Relaxed structures from a DFT study of the reaction N-InMe(NH2)* + NH3 → N-In(NH2)2* + CH4 (co-reactant's ligand exchange; following N-H* + InMe3 → N-InMe2* + CH4 and then N-InMe2* + NH3 → N-InMe(NH2)* + CH4; the grafted In is bonded to one N and two NH2 of the surface) on β-Si3N4(0001) with 6.0 NH2 and 6.0 NH per nm²

They can include metastable forms, forms that only their symmetry keeps from distorting, and reference structures, such as a clean host or a free molecule. Many lattices were held, and may come from another functional. Learned potentials proposed many of the starting structures, and made any amorphous part.

A slab (1 C, 52 H, 1 In, 71 N and 45 Si atoms), relaxed in r2SCAN+rVV10 with the first 60 atoms held:
170
Lattice="13.1581 0 0 -6.5791 11.3953 0 0 0 25" pbc="T T F"
H 10.907 0.976 6
H 6.859 1.361 6
H 1.971 1.461 6
H 4.328 4.775 6
H 0.28 5.159 6
H 8.55 5.26 6
H -2.251 8.573 6
H 6.859 8.958 6
H 1.971 9.058 6
H 4.546 1.866 6.36
H -0.657 2.727 6.36
H 9.268 3.005 6.359
H -2.033 5.664 6.36
H 5.922 6.525 6.36
H 2.69 6.803 6.359
H 4.546 9.463 6.36
H -0.657 10.323 6.36
H -3.89 10.602 6.359
N 8.772 0 7.197
Si 10.487 0.212 7.197
Si 7.731 1.378 7.197
Si 1.52 2.207 7.197
N -0.203 2.392 7.197
N 4.609 2.426 7.197
N 8.752 2.779 7.197
N 2.193 3.798 7.197
Si 3.908 4.011 7.197
Si 1.152 5.177 7.197
Si 8.099 6.006 7.197
N -1.97 6.225 7.197
N 6.376 6.19 7.197
N 2.173 6.577 7.197
N -4.386 7.597 7.197
Si -2.672 7.809 7.197
Si 7.731 8.975 7.197
Si 1.52 9.804 7.197
N -0.203 9.989 7.197
N 4.609 10.023 7.197
N -4.406 10.375 7.197
N 4.386 0 8.649
N 10.985 1.02 8.649
N 1.97 1.372 8.649
N 6.782 1.406 8.649
Si 5.059 1.591 8.649
Si -1.152 2.42 8.649
Si 9.251 3.586 8.649
N -2.193 3.798 8.649
N 4.406 4.818 8.649
N 0.203 5.205 8.649
N 8.549 5.171 8.649
Si -1.52 5.39 8.649
Si 5.427 6.218 8.649
Si 2.672 7.384 8.649
N 4.386 7.597 8.649
N -2.173 8.617 8.649
N 1.97 8.969 8.649
N 6.782 9.003 8.649
Si 5.059 9.188 8.649
Si -1.152 10.017 8.649
Si -3.908 11.183 8.649
Si 10.492 0.195 10.098
Si 7.739 1.385 10.093
Si 1.507 2.207 10.108
N -0.219 2.395 10.087
N 4.616 2.411 10.098
N 8.751 2.795 10.093
N 2.193 3.798 10.124
Si 3.912 3.998 10.102
Si 1.16 5.187 10.1
Si 8.084 6.008 10.102
N -1.96 6.219 10.094
N 6.36 6.185 10.096
N 2.188 6.582 10.089
N -4.383 7.597 10.133
Si -2.662 7.805 10.104
Si 7.739 8.986 10.102
Si 1.505 9.801 10.098
N -0.221 9.99 10.103
N 4.625 10.009 10.095
N -4.396 10.388 10.101
N 2.192 11.394 10.121
N 10.983 1.006 11.545
N 6.793 1.413 11.55
Si -1.182 2.417 11.533
Si -1.5 5.387 11.55
Si 2.674 7.393 11.549
N 1.986 8.971 11.531
N 1.947 1.383 11.568
Si 5.071 1.581 11.555
Si 9.238 3.606 11.551
N 10.951 3.809 11.628
N 4.421 4.783 11.562
N 0.215 5.219 11.551
N 8.524 5.178 11.561
Si 5.417 6.195 11.561
N 4.393 7.587 11.648
N -2.173 8.61 11.567
N 6.801 9.002 11.558
Si 5.079 9.177 11.557
Si -1.132 10.007 11.597
Si -3.912 11.208 11.56
N -2.19 11.393 11.661
N -0.203 2.442 12.909
N 8.758 2.72 12.937
N -2.011 6.252 12.94
N 2.174 6.51 12.925
N 4.586 10.047 12.941
N -4.402 10.315 12.934
Si 10.493 0.22 13.009
Si 7.757 1.336 12.975
Si 1.475 2.209 13.043
N 4.572 2.435 12.959
Si 3.887 4.009 13.022
Si 1.148 5.145 13.014
Si 8.111 6.005 13.025
N 6.418 6.209 12.951
Si -2.695 7.813 12.997
Si 7.719 8.966 13.026
Si 1.538 9.782 12.998
N -0.141 9.992 12.967
N 2.192 3.779 13.149
N 8.767 7.6 13.191
N 2.209 11.379 13.15
H 9.536 2.64 13.596
H -0.546 3.1 13.607
H -2.448 5.615 13.61
H 2.928 6.467 13.611
H 6.073 6.891 13.628
H 4.111 9.424 13.603
H 4.233 1.795 13.677
H -3.938 10.627 13.779
N 10.897 1.129 14.425
N 4.312 4.908 14.431
N 0.163 5.052 14.421
N 8.694 5.171 14.423
N 6.734 8.907 14.438
N 2.179 8.972 14.383
N 6.783 1.341 14.451
N 1.661 1.421 14.543
H 6.128 2.121 14.471
H 8.412 4.205 14.529
H 1.894 8.011 14.52
N -2.141 8.564 14.527
H 1.093 0.583 14.606
H 11.868 1.368 14.581
H 5.285 5.126 14.596
H -0.548 5.738 14.614
H 6.014 9.606 14.558
H -1.326 8.04 14.843
In -0.863 10.636 14.84
H 2.586 1.195 14.932
H 0.574 4.648 15.249
H -2.859 8.429 15.235
H 2.063 9.514 15.237
H 10.469 0.766 15.269
H 7.403 1.399 15.257
H 3.83 4.631 15.276
H 8.6 5.681 15.292
H 7.191 8.667 15.306
N 4.089 0.338 15.62
H -3.059 11.14 16.221
H 4.484 1.029 16.257
H 9.277 2.61 16.479
N 0.374 10.14 16.489
H 0.521 9.142 16.621
H 8.506 1.156 17.181
H 7.662 2.727 17.228
C 8.636 2.237 17.279
H -0.074 10.453 17.349
H 9.095 2.457 18.242

A slab (1 C, 52 H, 1 In, 71 N and 45 Si atoms), relaxed in r2SCAN+rVV10 with the first 60 atoms held:
170
Lattice="13.1581 0 0 -6.5791 11.3953 0 0 0 25" pbc="T T F"
H 10.907 0.976 6
H 6.859 1.361 6
H 1.971 1.461 6
H 4.328 4.775 6
H 0.28 5.159 6
H 8.55 5.26 6
H -2.251 8.573 6
H 6.859 8.958 6
H 1.971 9.058 6
H 4.546 1.866 6.36
H -0.657 2.727 6.36
H 9.268 3.005 6.359
H -2.033 5.664 6.36
H 5.922 6.525 6.36
H 2.69 6.803 6.359
H 4.546 9.463 6.36
H -0.657 10.323 6.36
H -3.89 10.602 6.359
N 8.772 0 7.197
Si 10.487 0.212 7.197
Si 7.731 1.378 7.197
Si 1.52 2.207 7.197
N -0.203 2.392 7.197
N 4.609 2.426 7.197
N 8.752 2.779 7.197
N 2.193 3.798 7.197
Si 3.908 4.011 7.197
Si 1.152 5.177 7.197
Si 8.099 6.006 7.197
N -1.97 6.225 7.197
N 6.376 6.19 7.197
N 2.173 6.577 7.197
N -4.386 7.597 7.197
Si -2.672 7.809 7.197
Si 7.731 8.975 7.197
Si 1.52 9.804 7.197
N -0.203 9.989 7.197
N 4.609 10.023 7.197
N -4.406 10.375 7.197
N 4.386 0 8.649
N 10.985 1.02 8.649
N 1.97 1.372 8.649
N 6.782 1.406 8.649
Si 5.059 1.591 8.649
Si -1.152 2.42 8.649
Si 9.251 3.586 8.649
N -2.193 3.798 8.649
N 4.406 4.818 8.649
N 0.203 5.205 8.649
N 8.549 5.171 8.649
Si -1.52 5.39 8.649
Si 5.427 6.218 8.649
Si 2.672 7.384 8.649
N 4.386 7.597 8.649
N -2.173 8.617 8.649
N 1.97 8.969 8.649
N 6.782 9.003 8.649
Si 5.059 9.188 8.649
Si -1.152 10.017 8.649
Si -3.908 11.183 8.649
Si 10.492 0.195 10.097
Si 7.738 1.385 10.095
Si 1.507 2.207 10.108
N -0.219 2.396 10.087
N 4.618 2.41 10.1
N 8.751 2.793 10.094
N 2.194 3.797 10.125
Si 3.914 3.997 10.103
Si 1.161 5.186 10.099
Si 8.084 6.009 10.1
N -1.959 6.22 10.094
N 6.359 6.186 10.097
N 2.188 6.582 10.089
N -4.382 7.597 10.13
Si -2.661 7.806 10.106
Si 7.74 8.986 10.1
Si 1.504 9.801 10.096
N -0.22 9.988 10.103
N 4.625 10.009 10.096
N -4.397 10.389 10.1
N 2.192 11.394 10.125
N 10.985 1.007 11.544
Si -1.185 2.423 11.529
Si 2.676 7.392 11.548
N 1.991 8.972 11.528
N 1.944 1.382 11.568
N 6.794 1.411 11.555
Si 5.071 1.577 11.557
Si 9.234 3.606 11.551
N 10.947 3.812 11.628
N 4.422 4.78 11.565
N 0.215 5.218 11.551
N 8.52 5.176 11.559
Si -1.501 5.39 11.551
Si 5.418 6.193 11.563
N -2.169 8.609 11.569
N 6.801 9.005 11.555
Si 5.082 9.177 11.555
Si -1.131 10.006 11.6
Si -3.911 11.207 11.559
N 4.395 7.587 11.65
N -2.19 11.391 11.653
N -0.207 2.455 12.905
N 8.755 2.719 12.939
N -2.005 6.253 12.944
N 2.177 6.507 12.923
N 4.596 10.048 12.942
N -4.4 10.317 12.934
Si 10.502 0.221 13.009
Si 7.758 1.331 12.981
Si 1.468 2.211 13.04
N 4.568 2.425 12.962
Si 3.889 4.002 13.024
Si 1.15 5.144 13.012
Si 8.111 6.008 13.019
N 6.417 6.207 12.953
Si -2.695 7.813 13.003
Si 7.723 8.965 13.021
Si 1.54 9.785 12.99
N -0.134 10.002 12.965
N 2.193 3.777 13.154
N 8.766 7.598 13.166
N 2.219 11.377 13.164
H 9.534 2.65 13.598
H -0.545 3.123 13.596
H -2.445 5.616 13.611
H 2.931 6.464 13.61
H 6.078 6.891 13.631
H 4.127 9.419 13.601
H 4.221 1.776 13.671
H -3.895 10.596 13.768
N 10.914 1.135 14.422
H 6.087 2.069 14.449
N 4.321 4.898 14.435
N 0.166 5.054 14.422
N 8.701 5.187 14.424
N 6.753 8.895 14.447
N 2.188 8.95 14.365
N 6.79 1.33 14.466
N 1.634 1.42 14.543
H 1.871 8 14.508
N -2.173 8.557 14.535
H 1.086 0.564 14.561
H 11.884 1.395 14.554
H 8.409 4.229 14.559
H 5.295 5.124 14.578
H -0.538 5.748 14.614
H 6.052 9.613 14.574
H 2.571 1.176 14.892
H -1.428 7.975 14.916
In -0.834 10.554 14.886
H -2.935 8.54 15.217
H 2.141 9.475 15.227
H 10.516 0.764 15.276
H 7.411 1.489 15.257
H 3.868 4.591 15.286
H 0.586 4.659 15.25
H 8.63 5.727 15.277
H 7.294 8.728 15.287
N 4.061 0.299 15.502
H -3.143 11.077 16.02
H 4.399 0.956 16.204
H 0.406 8.813 16.7
C 0.164 9.88 16.723
H 1.092 10.426 16.927
N -4.054 8.888 17.138
H -4.663 9.678 17.335
H -4.471 8.085 17.6
H -3.179 9.075 17.621
H -0.507 10.062 17.57

A slab (1 C, 52 H, 1 In, 71 N and 45 Si atoms), relaxed in r2SCAN+rVV10 with the first 60 atoms held:
170
Lattice="13.1581 0 0 -6.5791 11.3953 0 0 0 25" pbc="T T F"
H 10.907 0.976 6
H 6.859 1.361 6
H 1.971 1.461 6
H 4.328 4.775 6
H 0.28 5.159 6
H 8.55 5.26 6
H -2.251 8.573 6
H 6.859 8.958 6
H 1.971 9.058 6
H 4.546 1.866 6.36
H -0.657 2.727 6.36
H 9.268 3.005 6.359
H -2.033 5.664 6.36
H 5.922 6.525 6.36
H 2.69 6.803 6.359
H 4.546 9.463 6.36
H -0.657 10.323 6.36
H -3.89 10.602 6.359
N 8.772 0 7.197
Si 10.487 0.212 7.197
Si 7.731 1.378 7.197
Si 1.52 2.207 7.197
N -0.203 2.392 7.197
N 4.609 2.426 7.197
N 8.752 2.779 7.197
N 2.193 3.798 7.197
Si 3.908 4.011 7.197
Si 1.152 5.177 7.197
Si 8.099 6.006 7.197
N -1.97 6.225 7.197
N 6.376 6.19 7.197
N 2.173 6.577 7.197
N -4.386 7.597 7.197
Si -2.672 7.809 7.197
Si 7.731 8.975 7.197
Si 1.52 9.804 7.197
N -0.203 9.989 7.197
N 4.609 10.023 7.197
N -4.406 10.375 7.197
N 4.386 0 8.649
N 10.985 1.02 8.649
N 1.97 1.372 8.649
N 6.782 1.406 8.649
Si 5.059 1.591 8.649
Si -1.152 2.42 8.649
Si 9.251 3.586 8.649
N -2.193 3.798 8.649
N 4.406 4.818 8.649
N 0.203 5.205 8.649
N 8.549 5.171 8.649
Si -1.52 5.39 8.649
Si 5.427 6.218 8.649
Si 2.672 7.384 8.649
N 4.386 7.597 8.649
N -2.173 8.617 8.649
N 1.97 8.969 8.649
N 6.782 9.003 8.649
Si 5.059 9.188 8.649
Si -1.152 10.017 8.649
Si -3.908 11.183 8.649
Si 10.492 0.195 10.097
Si 7.738 1.385 10.095
Si 1.507 2.207 10.108
N -0.219 2.396 10.087
N 4.619 2.411 10.1
N 8.751 2.793 10.094
N 2.194 3.797 10.126
Si 3.914 3.997 10.103
Si 1.161 5.186 10.099
Si 8.084 6.009 10.101
N -1.96 6.219 10.094
N 6.359 6.186 10.097
N 2.188 6.582 10.089
N -4.382 7.597 10.13
Si -2.661 7.806 10.106
Si 7.74 8.986 10.101
Si 1.504 9.801 10.097
N -0.22 9.989 10.103
N 4.624 10.009 10.095
N -4.397 10.389 10.1
N 2.192 11.394 10.125
N 10.985 1.006 11.544
Si -1.185 2.422 11.529
Si 2.675 7.393 11.547
N 1.99 8.972 11.529
N 1.944 1.382 11.568
N 6.795 1.411 11.556
Si 5.071 1.577 11.556
Si 9.234 3.606 11.552
N 10.946 3.812 11.627
N 4.423 4.78 11.566
N 0.215 5.218 11.55
N 8.519 5.176 11.559
Si -1.501 5.389 11.55
Si 5.418 6.194 11.563
N 4.394 7.587 11.649
N -2.169 8.61 11.568
N 6.801 9.006 11.555
Si 5.081 9.177 11.555
Si -1.131 10.007 11.6
Si -3.91 11.207 11.558
N -2.19 11.392 11.652
N -0.206 2.455 12.904
N 8.754 2.719 12.94
N -2.005 6.253 12.943
N 2.176 6.507 12.923
N 4.594 10.047 12.943
N -4.397 10.316 12.933
Si 10.501 0.221 13.009
Si 7.757 1.331 12.983
Si 1.469 2.21 13.04
N 4.568 2.425 12.962
Si 3.889 4.002 13.024
Si 1.15 5.144 13.012
Si 8.11 6.009 13.019
N 6.417 6.21 12.954
Si -2.694 7.814 13.001
Si 7.724 8.966 13.019
Si 1.538 9.785 12.991
N -0.136 10.001 12.967
N 2.193 3.777 13.153
N 8.766 7.599 13.164
N 2.218 11.377 13.165
H 9.532 2.651 13.6
H -0.543 3.124 13.595
H -2.445 5.616 13.611
H 2.932 6.462 13.608
H 6.077 6.891 13.634
H 4.122 9.419 13.601
H 4.219 1.776 13.67
H -3.9 10.603 13.769
N 10.917 1.135 14.42
N 4.32 4.9 14.434
N 0.166 5.053 14.422
N 8.703 5.191 14.424
N 2.187 8.95 14.364
N 6.755 8.905 14.448
N 6.788 1.329 14.467
N 1.634 1.419 14.542
H 11.887 1.397 14.544
H 6.088 2.071 14.453
H 1.875 7.998 14.503
N -2.174 8.553 14.537
H 1.079 0.568 14.564
H 8.412 4.234 14.568
H 5.293 5.128 14.582
H -0.539 5.744 14.618
H 6.053 9.626 14.556
H 2.568 1.171 14.898
H -1.414 7.981 14.902
In -0.84 10.551 14.889
H 0.587 4.652 15.248
H -2.933 8.497 15.222
H 2.134 9.471 15.229
H 10.53 0.761 15.277
H 7.408 1.481 15.26
H 3.86 4.602 15.284
H 8.648 5.738 15.274
H 7.308 8.777 15.287
N 4.056 0.294 15.513
H -3.126 11.076 16.061
H 4.406 0.966 16.194
H 0.407 8.8 16.687
C 0.159 9.865 16.721
H 1.082 10.414 16.935
N -4.165 8.427 17.121
H 8.247 7.762 17.304
H -3.357 8.095 17.64
H -4.447 9.296 17.564
H -0.52 10.034 17.563

A slab (1 C, 52 H, 1 In, 71 N and 45 Si atoms), relaxed in r2SCAN+rVV10 with the first 60 atoms held:
170
Lattice="13.1581 0 0 -6.5791 11.3953 0 0 0 25" pbc="T T F"
H 10.907 0.976 6
H 6.859 1.361 6
H 1.971 1.461 6
H 4.328 4.775 6
H 0.28 5.159 6
H 8.55 5.26 6
H -2.251 8.573 6
H 6.859 8.958 6
H 1.971 9.058 6
H 4.546 1.866 6.36
H -0.657 2.727 6.36
H 9.268 3.005 6.359
H -2.033 5.664 6.36
H 5.922 6.525 6.36
H 2.69 6.803 6.359
H 4.546 9.463 6.36
H -0.657 10.323 6.36
H -3.89 10.602 6.359
N 8.772 0 7.197
Si 10.487 0.212 7.197
Si 7.731 1.378 7.197
Si 1.52 2.207 7.197
N -0.203 2.392 7.197
N 4.609 2.426 7.197
N 8.752 2.779 7.197
N 2.193 3.798 7.197
Si 3.908 4.011 7.197
Si 1.152 5.177 7.197
Si 8.099 6.006 7.197
N -1.97 6.225 7.197
N 6.376 6.19 7.197
N 2.173 6.577 7.197
N -4.386 7.597 7.197
Si -2.672 7.809 7.197
Si 7.731 8.975 7.197
Si 1.52 9.804 7.197
N -0.203 9.989 7.197
N 4.609 10.023 7.197
N -4.406 10.375 7.197
N 4.386 0 8.649
N 10.985 1.02 8.649
N 1.97 1.372 8.649
N 6.782 1.406 8.649
Si 5.059 1.591 8.649
Si -1.152 2.42 8.649
Si 9.251 3.586 8.649
N -2.193 3.798 8.649
N 4.406 4.818 8.649
N 0.203 5.205 8.649
N 8.549 5.171 8.649
Si -1.52 5.39 8.649
Si 5.427 6.218 8.649
Si 2.672 7.384 8.649
N 4.386 7.597 8.649
N -2.173 8.617 8.649
N 1.97 8.969 8.649
N 6.782 9.003 8.649
Si 5.059 9.188 8.649
Si -1.152 10.017 8.649
Si -3.908 11.183 8.649
Si 10.492 0.194 10.097
Si 7.737 1.385 10.096
Si 1.507 2.206 10.108
N -0.219 2.396 10.086
N 4.617 2.41 10.098
N 8.75 2.793 10.092
N 2.194 3.797 10.126
Si 3.913 3.996 10.102
Si 1.161 5.186 10.099
Si 8.085 6.009 10.101
N -1.96 6.22 10.093
N 6.36 6.185 10.096
N 2.188 6.582 10.089
N -4.382 7.598 10.136
Si -2.66 7.807 10.107
Si 7.741 8.987 10.102
Si 1.502 9.8 10.098
N -0.222 9.989 10.106
N 4.626 10.009 10.095
N -4.397 10.389 10.1
N 2.192 11.393 10.126
N 10.988 1.006 11.545
Si -1.184 2.422 11.527
Si 9.237 3.606 11.548
N 0.214 5.219 11.55
Si -1.501 5.388 11.547
Si 2.674 7.392 11.547
N 1.983 8.969 11.531
N 1.938 1.38 11.568
N 6.795 1.415 11.556
Si 5.07 1.576 11.555
N 10.948 3.81 11.622
N 4.422 4.779 11.565
N 8.523 5.177 11.561
Si 5.418 6.192 11.56
N 4.393 7.584 11.646
N -2.167 8.607 11.572
N 6.803 9.005 11.559
Si 5.082 9.173 11.553
Si -1.132 10.009 11.608
Si -3.913 11.207 11.559
N -2.192 11.392 11.651
N -0.21 2.461 12.906
N 8.765 2.713 12.931
N -2.014 6.244 12.938
N 6.419 6.215 12.948
N 2.179 6.504 12.923
N 4.581 10.036 12.938
N -4.398 10.315 12.934
Si 10.496 0.213 13.002
Si 7.754 1.334 12.989
Si 1.466 2.208 13.042
N 4.553 2.422 12.956
Si 3.884 4.002 13.022
Si 1.147 5.145 13.012
Si 8.111 6.007 13.023
Si -2.687 7.811 13.006
Si 7.726 8.965 13.026
Si 1.533 9.785 12.993
N -0.142 10.008 12.98
N 2.188 3.777 13.156
N -4.386 7.598 13.196
N 2.216 11.376 13.162
H 9.529 2.671 13.605
H -0.538 3.144 13.589
H -2.439 5.607 13.614
H 2.938 6.453 13.605
H 6.076 6.899 13.623
H 4.092 9.407 13.583
H 4.196 1.773 13.66
H -3.867 10.577 13.759
N 10.962 1.082 14.441
H 6.053 2.073 14.376
N 4.324 4.9 14.43
N 0.157 5.056 14.419
N 8.67 5.164 14.432
N 2.19 8.948 14.362
N 6.733 8.904 14.435
N 1.629 1.41 14.539
N 6.787 1.368 14.462
H 11.939 1.359 14.464
H 8.336 4.213 14.538
H 1.888 7.991 14.492
N -2.129 8.559 14.522
H 6.009 9.602 14.535
H 1.086 0.552 14.552
H 5.302 5.116 14.566
H -0.532 5.764 14.612
H -1.275 8.082 14.807
H 2.564 1.166 14.897
In -0.781 10.66 14.911
H 7.399 1.646 15.243
H 2.119 9.461 15.23
H 10.753 0.522 15.263
H 3.883 4.585 15.284
H 0.591 4.681 15.251
H 8.523 5.692 15.284
H -2.816 8.379 15.251
H 7.2 8.701 15.307
N 4.063 0.326 15.515
H 9.683 2.293 15.858
H -3.096 11.107 16.087
H 4.393 1.029 16.178
N 8.891 2.419 16.491
H 0.424 8.856 16.699
C 0.214 9.929 16.723
H 8.924 3.379 16.818
H 1.158 10.455 16.904
H 9.067 1.834 17.301
H -0.441 10.132 17.576

A slab (48 H, 1 In, 71 N and 45 Si atoms), relaxed in r2SCAN+rVV10 with the first 60 atoms held:
165
Lattice="13.1581 0 0 -6.5791 11.3953 0 0 0 25" pbc="T T F"
H 10.907 0.976 6
H 6.859 1.361 6
H 1.971 1.461 6
H 4.328 4.775 6
H 0.28 5.159 6
H 8.55 5.26 6
H -2.251 8.573 6
H 6.859 8.958 6
H 1.971 9.058 6
H 4.546 1.866 6.36
H -0.657 2.727 6.36
H 9.268 3.005 6.359
H -2.033 5.664 6.36
H 5.922 6.525 6.36
H 2.69 6.803 6.359
H 4.546 9.463 6.36
H -0.657 10.323 6.36
H -3.89 10.602 6.359
N 8.772 0 7.197
Si 10.487 0.212 7.197
Si 7.731 1.378 7.197
Si 1.52 2.207 7.197
N -0.203 2.392 7.197
N 4.609 2.426 7.197
N 8.752 2.779 7.197
N 2.193 3.798 7.197
Si 3.908 4.011 7.197
Si 1.152 5.177 7.197
Si 8.099 6.006 7.197
N -1.97 6.225 7.197
N 6.376 6.19 7.197
N 2.173 6.577 7.197
N -4.386 7.597 7.197
Si -2.672 7.809 7.197
Si 7.731 8.975 7.197
Si 1.52 9.804 7.197
N -0.203 9.989 7.197
N 4.609 10.023 7.197
N -4.406 10.375 7.197
N 4.386 0 8.649
N 10.985 1.02 8.649
N 1.97 1.372 8.649
N 6.782 1.406 8.649
Si 5.059 1.591 8.649
Si -1.152 2.42 8.649
Si 9.251 3.586 8.649
N -2.193 3.798 8.649
N 4.406 4.818 8.649
N 0.203 5.205 8.649
N 8.549 5.171 8.649
Si -1.52 5.39 8.649
Si 5.427 6.218 8.649
Si 2.672 7.384 8.649
N 4.386 7.597 8.649
N -2.173 8.617 8.649
N 1.97 8.969 8.649
N 6.782 9.003 8.649
Si 5.059 9.188 8.649
Si -1.152 10.017 8.649
Si -3.908 11.183 8.649
Si 10.492 0.195 10.098
Si 7.739 1.385 10.094
Si 1.507 2.207 10.108
N -0.219 2.395 10.088
N 4.616 2.41 10.099
N 8.751 2.794 10.093
N 2.194 3.798 10.124
Si 3.913 3.997 10.102
Si 1.161 5.187 10.099
Si 8.084 6.008 10.101
N -1.96 6.219 10.094
N 6.36 6.186 10.096
N 2.188 6.583 10.09
N -4.383 7.597 10.133
Si -2.663 7.805 10.104
Si 7.739 8.986 10.102
Si 1.505 9.801 10.098
N -0.22 9.988 10.102
N 4.625 10.009 10.096
N -4.396 10.388 10.102
N 2.192 11.394 10.121
N 10.984 1.006 11.544
Si -1.182 2.418 11.533
Si -1.5 5.387 11.55
Si 2.674 7.393 11.549
N 1.986 8.971 11.531
N 1.948 1.384 11.568
N 6.793 1.412 11.552
Si 5.071 1.58 11.556
Si 9.238 3.606 11.551
N 10.95 3.81 11.629
N 4.422 4.783 11.562
N 0.215 5.219 11.551
N 8.524 5.178 11.56
Si 5.417 6.195 11.56
N 4.393 7.587 11.649
N -2.174 8.61 11.566
N 6.801 9.002 11.557
Si 5.079 9.178 11.557
Si -1.133 10.006 11.596
Si -3.913 11.208 11.56
N -2.19 11.392 11.66
N -0.202 2.444 12.909
N 8.756 2.721 12.937
N 6.418 6.21 12.949
N -2.01 6.252 12.941
N 2.175 6.51 12.926
N 4.589 10.049 12.942
N -4.405 10.317 12.934
Si 10.493 0.222 13.01
Si 7.757 1.336 12.977
Si 1.476 2.212 13.042
N 4.574 2.434 12.96
Si 3.89 4.008 13.023
Si 1.15 5.146 13.013
Si 8.11 6.005 13.022
Si -2.696 7.812 12.995
Si 7.718 8.966 13.026
Si 1.538 9.782 12.998
N -0.141 9.99 12.965
N 2.195 3.781 13.148
N 2.209 11.378 13.148
N 8.765 7.6 13.188
H 9.535 2.642 13.595
H -0.543 3.108 13.603
H -2.447 5.616 13.61
H 2.929 6.467 13.612
H 6.072 6.894 13.623
H 4.116 9.426 13.605
H 4.237 1.795 13.68
H -3.955 10.64 13.783
N 10.894 1.134 14.424
N 4.321 4.904 14.433
N 0.165 5.048 14.42
N 8.694 5.175 14.423
N 6.736 8.902 14.438
N 2.18 8.973 14.384
N 6.791 1.334 14.46
N 1.662 1.43 14.544
H 6.143 2.12 14.497
H 8.422 4.207 14.528
H 1.896 8.011 14.515
N -2.148 8.561 14.527
H 1.089 0.595 14.616
H 11.862 1.386 14.572
H 5.295 5.127 14.583
H -0.543 5.736 14.618
H 6.019 9.6 14.578
In -0.876 10.622 14.834
H 2.586 1.204 14.932
H -1.341 8.03 14.853
H 0.581 4.644 15.247
H -2.874 8.435 15.229
H 2.051 9.51 15.238
H 10.476 0.77 15.271
H 7.415 1.365 15.264
H 3.858 4.61 15.283
H 8.595 5.685 15.291
H 7.172 8.603 15.298
N 4.081 0.334 15.609
H -3.081 11.133 16.194
H 4.475 1.011 16.262
N 0.351 10.112 16.481
H 0.495 9.113 16.603
H -0.091 10.42 17.345
